First-principles data

Formula; Functional; Remark; ΔE_form with HCl, BH3 and H2 gases as the energy reference [eV]
BCl2 on Ru(0001); optB88-vdW//rev-vdW-DF2; "the same calculation in rev-vdW-DF2 missed its lab check; some starts fell apart, so it may be short-lived"; -3.16